Computed values

| compound | symmetry | system | functional | remark | theoretical width of the largest electronic gap close to EF [eV] | theoretical HOMO-LUMO gap [eV] | total magnetic moment per cell [Bohr magnetons] | largest on-site spin moment [Bohr magnetons] |
|---|---|---|---|---|---|---|---|---|
| Al₂BiFeO₆ | #146 | neutral missing Al atom (V(Al)) (site 2 of 2), supercell size: 40 atoms | DFT-HSE06 | not the ground state | 1.393 | 0.122 | 17 | 4.137 |